Calculated properties

- gas-phase reaction BiH3 + H2O → BiH2(OH) + H2: transition-state theory on ωB97M-V//PBE0-D3(BJ) (remark: not checked against measurements; the barrier from the reactants' complex may be much higher) log10 of the rate per molecule in s⁻¹ under 100 Pa of the co-reactant (200 °C) -14.1, log10 of the rate per molecule in s⁻¹ under 100 Pa of the co-reactant (300 °C) -11.0, log10 of the rate per molecule in s⁻¹ under 100 Pa of the co-reactant (400 °C) -8.8
- the gas-phase reaction PtMe2(cod) + HF → PtMeF(cod) + CH4, cod: 1,5-cyclooctadiene: transition-state theory on r2SCAN-D4//PBE0-D3(BJ) (remark: not checked against measurements; the barrier from the reactants' complex may be much higher) log10 of the rate per molecule in s⁻¹ under 100 Pa of the co-reactant (200 °C) -4.4, log10 of the rate per molecule in s⁻¹ under 100 Pa of the co-reactant (300 °C) -3.2, log10 of the rate per molecule in s⁻¹ under 100 Pa of the co-reactant (400 °C) -2.3
- the gas-phase reaction Ge(OiPr)4 + H2S → Ge(OiPr)3(SH) + iPrOH: transition-state theory on r2SCAN-D4//PBE0-D3(BJ) (remark: not checked against measurements; the barrier from the reactants' complex may be much higher) log10 of the rate per molecule in s⁻¹ under 100 Pa of the co-reactant (200 °C) -4.3, log10 of the rate per molecule in s⁻¹ under 100 Pa of the co-reactant (300 °C) -3.2, log10 of the rate per molecule in s⁻¹ under 100 Pa of the co-reactant (400 °C) -2.4
- gas-phase reaction HfCp2Cl2 + HF → HfCpFCl2 + CpH: transition-state theory on r2SCAN-D4//PBE0-D3(BJ) (remark: not checked against measurements; the barrier from the reactants' complex may be much higher) log10 of the rate per molecule in s⁻¹ under 100 Pa of the co-reactant (200 °C) -4.4, log10 of the rate per molecule in s⁻¹ under 100 Pa of the co-reactant (300 °C) -3.2, log10 of the rate per molecule in s⁻¹ under 100 Pa of the co-reactant (400 °C) -2.3
- gas-phase reaction Si2H6 + NH3 → SiH2(SiH3)(NH2) + H2: transition-state theory on CCSD(T)//PBE0-D3(BJ) (remark: not checked against measurements; the barrier from the reactants' complex may be much higher) log10 of the rate per molecule in s⁻¹ under 100 Pa of the co-reactant (200 °C) -15.9, log10 of the rate per molecule in s⁻¹ under 100 Pa of the co-reactant (300 °C) -12.5, log10 of the rate per molecule in s⁻¹ under 100 Pa of the co-reactant (400 °C) -10.2
- gas-phase reaction In(OMe)3 + NH3 → In(NH2)(OMe)2 + MeOH: transition-state theory on PBE0-D3(BJ) (remark: not checked against measurements; the saddle lies below the separated products; the reactants first form a complex; the barrier from the reactants' complex may be much higher; at the collision or kT/h limit) log10 of the rate per molecule in s⁻¹ under 100 Pa of the co-reactant (200 °C) 7.0
- the gas-phase reaction Ag(Me-amd) + H2O → Ag(OH) + HMe-amd, Me-amd: N,N'-dimethylacetamidinato: transition-state theory on ωB97M(2)//PBE0-D3(BJ) (remark: not checked against measurements; the saddle lies below the separated products; the reactants first form a complex; the barrier from the reactants' complex may be much higher) log10 of the rate per molecule in s⁻¹ under 100 Pa of the co-reactant (200 °C) 1.9, log10 of the rate per molecule in s⁻¹ under 100 Pa of the co-reactant (300 °C) 2.9, log10 of the rate per molecule in s⁻¹ under 100 Pa of the co-reactant (400 °C) 3.6
- the gas-phase reaction RuCpEt(CO)2 + NH3 → RuEt(NH2)(CO)2 + CpH: transition-state theory on PBE0-D3(BJ)//ωB97M-V (remark: not checked against measurements; the saddle lies below the separated products; the barrier from the reactants' complex may be much higher) log10 of the rate per molecule in s⁻¹ under 100 Pa of the co-reactant (200 °C) -14.4, log10 of the rate per molecule in s⁻¹ under 100 Pa of the co-reactant (300 °C) -11.5, log10 of the rate per molecule in s⁻¹ under 100 Pa of the co-reactant (400 °C) -9.5